We ran PBE on RbNbF3 (space group Pm-3m) (at 12 GPa) and found that its volume per atom is 14.6 Å^3/atom.